Within r2SCAN meta-GGA, orthorhombic Ag2ScF5 (Immm) (at 3 gigapascals) is found to have a longest distance from F to its first shell of neighbours of 2.003 Å and a change in volume of -4.779 %. triclinic MoN2F4 (P-1) (ε_[100] = -1.6%, uniaxial) was studied in r2SCAN+rVV10, where its longest distance from F to its first shell of neighbours equals 2.064 Å and its mean transverse strain equals 0.511 %. monoclinic YLu2F3Br6 (C2/m) (ε_[001] = +0.5%, uniaxial) was studied in r2SCAN+D3(BJ), where its longest distance from F to its first shell of neighbours equals 2.154 Å and its mean transverse strain equals -0.207 %. Within rVV10, orthorhombic IF3 (Cmc21) (at 4 gigapascals) is found to have a longest distance from F to its first shell of neighbours of 2.487 Å and a change in volume of -12.33 %. orthorhombic CsBrF2 (Pnnm) (at 8 gigapascals) was studied in r2SCAN meta-GGA, where its longest distance from F to its first shell of neighbours equals 1.960 Å and its change in volume equals -28.90 %. Within HSE06+D3, orthorhombic Br3F (Cmc21) is found to have a longest distance from F to its first shell of neighbours of 1.840 Å. Within HSE06+D3, orthorhombic F (Fmmm) (at 2 gigapascals) (remark: doubtful: two programs disagree under rVV10) is found to have a longest distance from F to its first shell of neighbours of 1.388 Å and a change in volume of -17.38 %. Ca5B3O9F (Cm) (+1.5% uniaxial strain along [010]) was studied in r2SCAN meta-GGA, where its longest distance from F to its first shell of neighbours equals 2.462 Å and its mean transverse strain equals -0.387 %. TlSbF4 (C2) (+1% biaxial strain in the (001) plane) was studied in HSE06 hybrid DFT, where its longest distance from F to its first shell of neighbours equals 2.070 Å. Within r2SCAN meta-GGA, orthorhombic BaAsF (Cmcm) (ε_biax = -1% in the (001) plane) is found to have a longest distance from F to its first shell of neighbours of 2.649 Å and a strain normal to the (001) plane of 0.387 %.